[DFT (r2SCAN)] monoclinic AgSeS in No. 10: absorption cross section per particle volume (C_abs/V) for a small sphere immersed in water, 400 to 700 nm = 17 μm²/μm³, absorption cross section per particle volume (C_abs/V) for a small sphere immersed in water, 700 to 1350 nm = 29 μm²/μm³
[DFT (r2SCAN)] tetragonal Si2BP in No. 122: NN Si–B separation = 2.01 Å, NN Si–P separation = 2.29 Å
[DFT (r2SCAN)] Cs2Ti6O13 in C2/m: electron effective mass = 4.10 mₑ
[DFT (r2SCAN)] orthorhombic NbSc2BiO8 in No. 65: NN Nb–O separation = 1.97 Å, NN Bi–O separation = 2.04 Å, NN Sc–O separation = 2.08 Å
[DFT (r2SCAN)] orthorhombic Zn6IrCo in No. 25: calculated electronic band gap Eg with SOC included = 0.00 eV
[DFT (r2SCAN)] Pd3ZnB in Cc: per-atom electron population of the occupied Pd(4d) states = 9.3, Pd 4d-band center vs. EF (occupied states) = -3.46 eV, per-atom electron population of the occupied Zn(3d) states = 10, Zn 3d-band center vs. EF (occupied states) = -7.24 eV, per-atom electron population of the occupied B(2p) states = 2.4, B 2p-band center vs. EF (occupied states) = -4.69 eV
[DFT (r2SCAN)] tetragonal CuPd4Ni in No. 123: Ni magnetic moment = 1.11 μ_B
[DFT (r2SCAN)] rhombohedral Zn6Ni3Sr in No. 160: strontium electric field gradient (Vzz) = 7.92 ×10²¹ V/m², ηQ(Sr) = 0.00, magnitude of e²qQ/h at the Sr site = 58.4 MHz, highest-frequency Sr NQR line = 9.74 MHz
[DFT (r2SCAN)] VMnGe in P-62m: net magnetic moment μ = 0.00 μ_B/atom
[DFT (r2SCAN)] tetragonal Al2RuCo in No. 123: mean Co Bader volume = 17.6 Å^3, mean Ru Bader volume = 21.8 Å^3, mean Al Bader volume = 5.2 Å^3
[DFT (r2SCAN)] tetragonal GaPdZr2 in No. 123: width of the hyperbolic region = 0.00 eV, mean interband ε″ (800–2500 nm) = 46
[r2SCAN+rVV10] monoclinic Ba2Sb3 in No. 14: mean Bader charge on barium atoms = 1.29 e, mean Bader charge on antimony atoms = -0.86 e
[DFT (r2SCAN)] orthorhombic NiCoMg14 in No. 38: DOS at the Fermi level = 0.33 per eV per atom
[r2SCAN+rVV10] hexagonal Rb3AuO (rubidium auride oxide) in No. 194: per-atom electron population of the occupied Rb(4p) states = 6.0, occupied Rb 4p band center relative to the valence band maximum = -11.16 eV, per-atom electron population of the occupied Au(5d) states = 10, occupied Au 5d band center relative to the valence band maximum = -3.18 eV, per-atom electron population of the occupied O(2p) states = 5.4, occupied O 2p band center relative to the valence band maximum = -0.42 eV
[DFT (r2SCAN)] monoclinic Ca3OSe2 in No. 15: elastic modulus c46 = -2.4 GPa
[r2SCAN+U] monoclinic Na2MnS2O8 in No. 15: elastic modulus c44 = 27.4 GPa, elastic modulus c55 = 24.2 GPa, elastic modulus c66 = 36.4 GPa, elastic modulus c15 = 12.5 GPa, elastic modulus c25 = 3.6 GPa, elastic modulus c35 = 10.5 GPa